triclinic C<sub>28</sub>H<sub>12</sub>F<sub>4</sub>I<sub>2</sub>N<sub>2</sub> [P-1, triclinic]; r2SCAN+rVV10; electron effective mass along a: 3.2 mₑ
trigonal SrPaMoO<sub>6</sub> [P-31c, trigonal]; r²SCAN; effective mass of conduction electrons within the a–b plane: 1.5 mₑ; c-axis electron effective mass: 8.7 mₑ